Simulation summary

Within HISS, SrMg2Au2Al2 in R-3m is found to have an electronic DOS in a window of about ±0.2 eV centered on the Fermi energy of 0.424 states/eV per atom. Lu₃O in P6₃/mcm (+0.8% biaxial strain in the (10-10) plane) was studied in GGA-PBEsol, where its electronic DOS in a window of about ±0.2 eV centered on the Fermi energy equals 0.923 states/eV per atom, its energy relative to the unstrained structure equals 1.175 meV per atom and its average in-plane stress (tensile positive) equals 1.162 GPa. Within GGA-PBEsol, K₂AlF₆ in P3̄m1 (at 10 GPa) is found to have an electronic DOS in a window of about ±0.2 eV centered on the Fermi energy of 1.267 states/eV per atom. Within AM05, β-diniobium carbide (at 6 GPa) is found to have an electronic DOS in a window of about ±0.2 eV centered on the Fermi energy of 0.438 states/eV per atom. Within r2SCAN+rVV10, TaVSSe₃ in P3m1 is found to have an electronic DOS in a window of about ±0.2 eV centered on the Fermi energy of 0.541 states/eV per atom, an electron spin polarization in an energy window around E_F of 45.76 % and a maximum local spin moment of 1.381 μB. Within GGA-PBEsol, Pd₂B in Pnnm (-0.8% uniaxial strain along [010]) is found to have an electronic DOS in a window of about ±0.2 eV centered on the Fermi energy of 0.270 states/eV per atom, an energy relative to the unstrained structure of 0.243 meV per atom and an axial stress under uniaxial loading (tensile positive) of -0.650 GPa. Within r2SCAN+SOC, NaRuO₃ in P2₁/m is found to have an electronic DOS in a window of about ±0.2 eV centered on the Fermi energy of 0.295 states/eV per atom, a maximum local spin moment of 0.623 μB and a highest atom-resolved orbital moment m_L in absolute value of 0.019 μB. Ti₃TaC₂N₂ in R3̄m (+2.25% biaxial strain in the (10-10) plane) was studied in DFT-LDA, where its electronic DOS in a window of about ±0.2 eV centered on the Fermi energy equals 0.360 states/eV per atom.